Computed values

Q: What does r2SCAN+rVV10 give for Br/InP(110) with 8.2 Br atoms nm⁻² adsorbed on the originally clean surface (1.47 nm² surface cell) (remark: a rebuilt layer, which a real surface needn't reach; from a provisional projection)?
A: The mean Br-In ICOHP (added Br bonded to 2 In) is -2.98 eV and the mean Br-In bond order ICOBI (added Br bonded to 2 In) is 0.47.